Simulation summary

Within HSE06-D3(BJ)//r2SCAN+rVV10, the etch step (*Si)2(*SiF)SnF + F2(g) → (*Si)(*SiF)SnF2 + *SiF (F2 breaking the Sn-Si back bond; Sn in place of the reacting Si atom) on Si(100)-(2×1), with one F on each dimer atom (1.18 nm² cell) (remark: its k-points omit Γ, so the gap may be too wide) is found to have a calculated electronic band gap of the thin slab prior to the step, with surface states included of 1.84 eV, an E_HOMO (slab, before reaction, vs. vacuum) of -7.20 eV, a slab LUMO energy vs. vacuum before the reaction step of -5.36 eV, a calculated thin-slab E_gap incl. surface states after reaction and desorption of any volatile product of 2.04 eV, a highest occupied energy level of the slab relative to vacuum after the reaction step and removal of any gaseous product of -7.52 eV and a bottom of the slab's unoccupied states relative to vacuum at the end of the step, with any evolved gas removed of -5.48 eV.